Simulation summary

A neutral Zn vacancy (site 2 of 3) in Pt2Cu3Zn3 [Pmmm] (32-atom cell) was studied in HSE06 hybrid DFT, where its density of states within about 0.4 eV of the Fermi level equals 0.223 states/eV per atom. A neutral vanadium vacancy defect (Va_V) (site 3 of 3) in TiNb2V3N6 [P1] (36-atom cell) was studied in MS1, where its density of states within about 0.4 eV of the Fermi level equals 0.360 states/eV per atom, its spin polarisation near the Fermi level equals 7.52 %, its net spin moment of the cell equals 7.995 μB and its largest spin moment on one atom equals 1.549 μB. A neutral hafnium-on-indium antisite (Hf_In) in Hf6PtIn2 [P-62m] (27-atom cell) was studied in HSE06 hybrid DFT, where its density of states within about 0.4 eV of the Fermi level equals 0.628 states/eV per atom. Within DFT-LDA, a silicon-on-gallium substitution (Si_Ga) in Sc10Ga3As3 [P-62m] (1 in 6) is found to have a density of states within about 0.4 eV of the Fermi level of 0.780 states/eV per atom. Within r2SCAN+SOC, Pb substituting for Sb in A15 V3Sb [Pm-3n] (1 in 8) is found to have a density of states within about 0.4 eV of the Fermi level of 0.780 states/eV per atom. Zr5N5O2 [C2/m] was studied in r2SCAN meta-GGA, where its density of states within about 0.4 eV of the Fermi level equals 0.111 states/eV per atom. Within r2SCAN+SOC, a sulfur-on-arsenic substitution (S_As) (site 3 of 4) in In3Al3N2As4 [P3m1] (1 in 12) is found to have a density of states within about 0.4 eV of the Fermi level of 0.074 states/eV per atom. Within HSE06 hybrid DFT, a neutral Ti-on-Rh antisite in TiRhCo2 [P4/mmm] (32-atom cell) is found to have a density of states within about 0.4 eV of the Fermi level of 0.508 states/eV per atom.